DFT results

- defect chalcopyrite zinc gallium sulfide [I4̄, tetragonal]: DFT-r2SCAN mean electron mass 0.25 electron masses
- zinc-blende beryllium monosulfide [F4̄3m, cubic], [110] axis strained uniaxially by -0.5%: HSE06@PBE calculated band gap 4.00 eV [experiment: unstrained BeS (F-43m): band gap = 5.5 eV]
- tetragonal Ge₂Ru [I4/mmm, tetragonal]: DFT-PBEsol (remark: without LO-TO splitting) top optical phonon 238 cm⁻¹
- cubic MgRh [Pm3̄m, cubic], in the RhAl lattice: DFT-r2SCAN resistivity at 300 K 3.0 μΩ cm